Computed values

LaInGa [Imma]
functional: DFT-r2SCAN
number of electrons in occupied 5d states per La atom: 2.0
EF-referenced center of mass of the occupied La 5d partial DOS: -1.59 eV
number of electrons in occupied 4f states per La atom: 0.1
EF-referenced center of mass of the occupied La 4f partial DOS: -1.30 eV
number of electrons in occupied 5s states per In atom: 1.0
EF-referenced center of mass of the occupied In 5s partial DOS: -6.03 eV

NaAg2YF6 [C2/m]
functional: DFT-r2SCAN
number of electrons in occupied 4d states per Ag atom: 9.9
occupied Ag 4d band center relative to the valence band maximum: -0.53 eV
number of electrons in occupied 4d states per Y atom: 1.0
occupied Y 4d band center relative to the valence band maximum: -3.81 eV
number of electrons in occupied 2p states per F atom: 5.7
occupied F 2p band center relative to the valence band maximum: -3.19 eV

Zr2Pd2P3 [C2/m]
functional: DFT-r2SCAN
number of electrons in occupied 4d states per Zr atom: 3.1
EF-referenced center of mass of the occupied Zr 4d partial DOS: -3.10 eV
number of electrons in occupied 4d states per Pd atom: 9.2
EF-referenced center of mass of the occupied Pd 4d partial DOS: -4.02 eV
number of electrons in occupied 3p states per P atom: 3.7
EF-referenced center of mass of the occupied P 3p partial DOS: -4.35 eV

La2PdGa3 [P6_3/mmc]
functional: DFT-r2SCAN
number of electrons in occupied 5d states per La atom: 2.3
EF-referenced center of mass of the occupied La 5d partial DOS: -2.25 eV
number of electrons in occupied 4f states per La atom: 0.2
EF-referenced center of mass of the occupied La 4f partial DOS: -1.42 eV
number of electrons in occupied 4d states per Pd atom: 9.2
EF-referenced center of mass of the occupied Pd 4d partial DOS: -3.32 eV

C5H9NO2 [P2_12_12_1]
functional: r²SCAN+rVV10
number of electrons in occupied 2p states per N atom: 4.2
occupied N 2p band center relative to the valence band maximum: -5.20 eV

NbIn [I4/mmm]
functional: DFT-r2SCAN
number of electrons in occupied 4d states per Nb atom: 4.3
EF-referenced center of mass of the occupied Nb 4d partial DOS: -1.97 eV
number of electrons in occupied 5s states per In atom: 1.1
EF-referenced center of mass of the occupied In 5s partial DOS: -5.78 eV
number of electrons in occupied 5p states per In atom: 2.0
EF-referenced center of mass of the occupied In 5p partial DOS: -2.99 eV

MgInAlO4 [P4_122]
functional: DFT-r2SCAN
number of electrons in occupied 5s states per In atom: 0.6
occupied In 5s band center relative to the valence band maximum: -4.53 eV
number of electrons in occupied 5p states per In atom: 0.8
occupied In 5p band center relative to the valence band maximum: -2.78 eV
number of electrons in occupied 3p states per Al atom: 0.6
occupied Al 3p band center relative to the valence band maximum: -3.15 eV

C8H10N4NiO6S2 [P-1]
functional: r²SCAN+rVV10
number of electrons in occupied 2p states per N atom: 3.6
occupied N 2p band center relative to the valence band maximum: -6.73 eV
number of electrons in occupied 1s states per H atom: 0.5
occupied H 1s band center relative to the valence band maximum: -7.85 eV
number of electrons in occupied 3p states per S atom: 4.4
occupied S 3p band center relative to the valence band maximum: -1.99 eV

MnPO4 [C2/c]
functional: r²SCAN+U
number of electrons in occupied 3d states per Mn atom: 4.9
occupied Mn 3d band center relative to the valence band maximum: -3.66 eV
number of electrons in occupied 3p states per P atom: 1.0
occupied P 3p band center relative to the valence band maximum: -5.75 eV
number of electrons in occupied 2p states per O atom: 5.0
occupied O 2p band center relative to the valence band maximum: -3.53 eV

Na2PbNp3S8 [R3m]
functional: r²SCAN+rVV10
number of electrons in occupied 6s states per Pb atom: 1.9
occupied Pb 6s band center relative to the valence band maximum: -6.94 eV
number of electrons in occupied 6p states per Pb atom: 1.4
number of electrons in occupied 6d states per Np atom: 2.2
number of electrons in occupied 5f states per Np atom: 3.9
occupied Np 5f band center relative to the valence band maximum: -0.88 eV

SrCaMgZn [F-43m]
functional: DFT-r2SCAN
number of electrons in occupied 3d states per Zn atom: 10
EF-referenced center of mass of the occupied Zn 3d partial DOS: -7.00 eV

Ta4FeGe3 [I4/mcm]
functional: DFT-r2SCAN
number of electrons in occupied 4p states per Ge atom: 3.0
EF-referenced center of mass of the occupied Ge 4p partial DOS: -4.35 eV

La2Ru3PtGe4 [P-4m2]
functional: DFT-r2SCAN
number of electrons in occupied 5d states per La atom: 2.1
EF-referenced center of mass of the occupied La 5d partial DOS: -2.77 eV
number of electrons in occupied 4f states per La atom: 0.2
EF-referenced center of mass of the occupied La 4f partial DOS: -1.98 eV
number of electrons in occupied 4d states per Ru atom: 7.4
EF-referenced center of mass of the occupied Ru 4d partial DOS: -2.35 eV

PdAg [P-6m2]
functional: DFT-r2SCAN
number of electrons in occupied 4d states per Pd atom: 9.4
EF-referenced center of mass of the occupied Pd 4d partial DOS: -2.12 eV
number of electrons in occupied 4d states per Ag atom: 9.9
EF-referenced center of mass of the occupied Ag 4d partial DOS: -4.43 eV

NbRu4Ga3 [Pmmm]
functional: DFT-r2SCAN
number of electrons in occupied 4p states per Ga atom: 2.1
EF-referenced center of mass of the occupied Ga 4p partial DOS: -3.86 eV

Ni6Ga2N [P4/mmm]
functional: DFT-r2SCAN
number of electrons in occupied 3d states per Ni atom: 8.8
EF-referenced center of mass of the occupied Ni 3d partial DOS: -2.10 eV
number of electrons in occupied 4s states per Ga atom: 1.3
EF-referenced center of mass of the occupied Ga 4s partial DOS: -7.71 eV
number of electrons in occupied 4p states per Ga atom: 2.5
EF-referenced center of mass of the occupied Ga 4p partial DOS: -4.26 eV

Sc8AsP3Te3 [R-3m]
functional: DFT-r2SCAN
number of electrons in occupied 3p states per P atom: 4.1
EF-referenced center of mass of the occupied P 3p partial DOS: -3.53 eV
number of electrons in occupied 5s states per Te atom: 1.7
EF-referenced center of mass of the occupied Te 5s partial DOS: -12.33 eV
number of electrons in occupied 5p states per Te atom: 4.7
EF-referenced center of mass of the occupied Te 5p partial DOS: -3.93 eV

TlIn2IO8 [Cmmm]
functional: DFT-r2SCAN
number of electrons in occupied 5p states per In atom: 0.7
occupied In 5p band center relative to the valence band maximum: -3.57 eV
number of electrons in occupied 5p states per I atom: 1.4
occupied I 5p band center relative to the valence band maximum: -6.39 eV
number of electrons in occupied 2p states per O atom: 4.9
occupied O 2p band center relative to the valence band maximum: -2.29 eV

C16H10ClN3O2Zn [P2_1/m]
functional: r²SCAN+rVV10
number of electrons in occupied 2p states per N atom: 3.6
occupied N 2p band center relative to the valence band maximum: -4.27 eV
number of electrons in occupied 1s states per H atom: 0.7
occupied H 1s band center relative to the valence band maximum: -6.00 eV
number of electrons in occupied 3p states per Cl atom: 5.7
occupied Cl 3p band center relative to the valence band maximum: -1.11 eV

Sc3Zr3FeTe2 [P-62m]
functional: DFT-r2SCAN
number of electrons in occupied 5s states per Te atom: 1.7
EF-referenced center of mass of the occupied Te 5s partial DOS: -12.82 eV
number of electrons in occupied 5p states per Te atom: 4.5
EF-referenced center of mass of the occupied Te 5p partial DOS: -4.68 eV

Hg2GePo4 [I-4]
functional: r²SCAN+rVV10
number of electrons in occupied 6p states per Po atom: 4.4
EF-referenced center of mass of the occupied Po 6p partial DOS: -2.55 eV

Sc3IrO [Cmcm]
functional: DFT-r2SCAN
number of electrons in occupied 3d states per Sc atom: 1.8
EF-referenced center of mass of the occupied Sc 3d partial DOS: -2.33 eV
number of electrons in occupied 5d states per Ir atom: 8.1
EF-referenced center of mass of the occupied Ir 5d partial DOS: -3.05 eV
number of electrons in occupied 2p states per O atom: 5.0
EF-referenced center of mass of the occupied O 2p partial DOS: -6.27 eV

Sr2Au3Sn4Bi [P-4m2]
functional: DFT-r2SCAN
number of electrons in occupied 5d states per Au atom: 9.7
EF-referenced center of mass of the occupied Au 5d partial DOS: -5.03 eV
number of electrons in occupied 5s states per Sn atom: 1.6
EF-referenced center of mass of the occupied Sn 5s partial DOS: -7.44 eV
number of electrons in occupied 5p states per Sn atom: 3.1
EF-referenced center of mass of the occupied Sn 5p partial DOS: -3.13 eV

KSnPS4 [P2_1/c]
functional: DFT-r2SCAN
number of electrons in occupied 3p states per K atom: 6.0
occupied K 3p band center relative to the valence band maximum: -13.59 eV
number of electrons in occupied 5s states per Sn atom: 1.9
occupied Sn 5s band center relative to the valence band maximum: -4.92 eV
number of electrons in occupied 5p states per Sn atom: 1.6
number of electrons in occupied 3p states per P atom: 2.8

CH10Cl3MnNO2 [P2_1/c]
functional: r²SCAN+U+rVV10
number of electrons in occupied 2p states per N atom: 3.7
occupied N 2p band center relative to the valence band maximum: -7.77 eV
number of electrons in occupied 1s states per H atom: 0.5
occupied H 1s band center relative to the valence band maximum: -6.50 eV
number of electrons in occupied 3d states per Mn atom: 5.2
occupied Mn 3d band center relative to the valence band maximum: -2.20 eV

TlSrIO6 [P-31c]
functional: DFT-r2SCAN
number of electrons in occupied 6s states per Tl atom: 0.8
occupied Tl 6s band center relative to the valence band maximum: -5.35 eV
number of electrons in occupied 6p states per Tl atom: 0.7
occupied Tl 6p band center relative to the valence band maximum: -3.12 eV
number of electrons in occupied 5p states per I atom: 1.4
occupied I 5p band center relative to the valence band maximum: -5.67 eV

Y6AgAl3 [P2_1/m]
functional: DFT-r2SCAN
number of electrons in occupied 4d states per Y atom: 2.1
EF-referenced center of mass of the occupied Y 4d partial DOS: -1.55 eV
number of electrons in occupied 4d states per Ag atom: 9.7
EF-referenced center of mass of the occupied Ag 4d partial DOS: -5.17 eV
number of electrons in occupied 3p states per Al atom: 2.3
EF-referenced center of mass of the occupied Al 3p partial DOS: -1.87 eV

Fr2ZnFe(CN)6 [Fm-3m]
functional: DFT-r2SCAN
number of electrons in occupied 3d states per Zn atom: 10
occupied Zn 3d band center relative to the valence band maximum: -4.75 eV
number of electrons in occupied 3d states per Fe atom: 6.8
occupied Fe 3d band center relative to the valence band maximum: -1.44 eV
number of electrons in occupied 2p states per C atom: 2.5
occupied C 2p band center relative to the valence band maximum: -3.94 eV

Ca3Pt2Zn3 [Pnma]
functional: DFT-r2SCAN
number of electrons in occupied 5d states per Pt atom: 9.5
EF-referenced center of mass of the occupied Pt 5d partial DOS: -3.21 eV
number of electrons in occupied 3d states per Zn atom: 10
EF-referenced center of mass of the occupied Zn 3d partial DOS: -7.31 eV

CaAu3Sn [P4/nmm]
functional: DFT-r2SCAN
number of electrons in occupied 5d states per Au atom: 9.7
EF-referenced center of mass of the occupied Au 5d partial DOS: -4.62 eV
number of electrons in occupied 5s states per Sn atom: 1.6
EF-referenced center of mass of the occupied Sn 5s partial DOS: -8.08 eV
number of electrons in occupied 5p states per Sn atom: 3.5
EF-referenced center of mass of the occupied Sn 5p partial DOS: -3.28 eV

Zr2Sb [I4/mmm]
functional: DFT-r2SCAN
number of electrons in occupied 4d states per Zr atom: 3.2
EF-referenced center of mass of the occupied Zr 4d partial DOS: -1.82 eV
number of electrons in occupied 5s states per Sb atom: 1.4
EF-referenced center of mass of the occupied Sb 5s partial DOS: -10.38 eV
number of electrons in occupied 5p states per Sb atom: 3.6
EF-referenced center of mass of the occupied Sb 5p partial DOS: -3.76 eV

Ta3MnFe2 [Cmmm]
functional: DFT-r2SCAN
number of electrons in occupied 5d states per Ta atom: 4.0
EF-referenced center of mass of the occupied Ta 5d partial DOS: -2.84 eV
number of electrons in occupied 3d states per Mn atom: 6.0
EF-referenced center of mass of the occupied Mn 3d partial DOS: -1.97 eV
number of electrons in occupied 3d states per Fe atom: 6.9
EF-referenced center of mass of the occupied Fe 3d partial DOS: -2.17 eV